Simulation summary

Calculations on YbTc2O8 (P-3m1) with r²SCAN+rVV10 yield an imaginary part of the interband dielectric function at 0.5 eV of 7.9, an imaginary part of the interband dielectric function at 0.75 eV of 3.7, an imaginary part of the interband dielectric function at 1 eV of 3.8, an imaginary part of the interband dielectric function at 1.25 eV of 2.7, an imaginary part of the interband dielectric function at 1.5 eV of 2.0 and an imaginary part of the interband dielectric function at 2 eV of 0.60.

With r2SCAN meta-GGA, we obtain for Ba2Pd6SiSb (R-3m) an imaginary part of the interband dielectric function at 3 eV of 9.7 and an imaginary part of the interband dielectric function at 5 eV of 4.9.

With r2SCAN meta-GGA, we obtain for Mg5InSn6 (Immm, #71) an imaginary part of the interband dielectric function at 0.5 eV of 127, an imaginary part of the interband dielectric function at 0.75 eV of 69, an imaginary part of the interband dielectric function at 1 eV of 35, an imaginary part of the interband dielectric function at 1.25 eV of 26, an imaginary part of the interband dielectric function at 1.5 eV of 19 and an imaginary part of the interband dielectric function at 2 eV of 19.

With r2SCAN meta-GGA, we obtain for Zr2InSb2 (P4/mbm, #127) an imaginary part of the interband dielectric function at 3 eV of 20 and an imaginary part of the interband dielectric function at 5 eV of 11.

Calculations on V3Rh2Ir3 (Immm, #71) with r2SCAN meta-GGA yield an imaginary part of the interband dielectric function at 3 eV of 29 and an imaginary part of the interband dielectric function at 5 eV of 8.1.

With r2SCAN meta-GGA, we obtain for Ca4Au2Ge (R-3m) an imaginary part of the interband dielectric function at 0.5 eV of 38, an imaginary part of the interband dielectric function at 0.75 eV of 36, an imaginary part of the interband dielectric function at 1 eV of 26, an imaginary part of the interband dielectric function at 1.25 eV of 26, an imaginary part of the interband dielectric function at 1.5 eV of 23 and an imaginary part of the interband dielectric function at 2 eV of 19.

Calculations on Ti2Mo (C2/m, #12) with r2SCAN meta-GGA yield an imaginary part of the interband dielectric function at 0.5 eV of 104, an imaginary part of the interband dielectric function at 0.75 eV of 66, an imaginary part of the interband dielectric function at 1 eV of 44, an imaginary part of the interband dielectric function at 1.25 eV of 33, an imaginary part of the interband dielectric function at 1.5 eV of 30 and an imaginary part of the interband dielectric function at 2 eV of 21.

Calculations on Ca3PtIn3Sn2 (P-62m, #189) with r2SCAN meta-GGA yield an imaginary part of the interband dielectric function at 0.5 eV of 8.6, an imaginary part of the interband dielectric function at 0.75 eV of 16, an imaginary part of the interband dielectric function at 1 eV of 21, an imaginary part of the interband dielectric function at 1.25 eV of 32, an imaginary part of the interband dielectric function at 1.5 eV of 34 and an imaginary part of the interband dielectric function at 2 eV of 26.

With r2SCAN meta-GGA, we obtain for Sc4Pt3In (P4/mmm, #123) an imaginary part of the interband dielectric function at 3 eV of 6.3 and an imaginary part of the interband dielectric function at 5 eV of 15.

With r2SCAN meta-GGA, we obtain for La2Ni4AuSn3 (P-4m2, #115) an imaginary part of the interband dielectric function at 3 eV of 9.3 and an imaginary part of the interband dielectric function at 5 eV of 8.4.

Calculations on Zr4ZnP (P4/mcc, #124) with r2SCAN meta-GGA yield an imaginary part of the interband dielectric function at 0.5 eV of 78, an imaginary part of the interband dielectric function at 0.75 eV of 59, an imaginary part of the interband dielectric function at 1 eV of 38, an imaginary part of the interband dielectric function at 1.25 eV of 30, an imaginary part of the interband dielectric function at 1.5 eV of 24 and an imaginary part of the interband dielectric function at 2 eV of 21.

With r2SCAN meta-GGA, we obtain for Ta5Nb4Au (P4/mmm, #123) an imaginary part of the interband dielectric function at 3 eV of 16 and an imaginary part of the interband dielectric function at 5 eV of 18.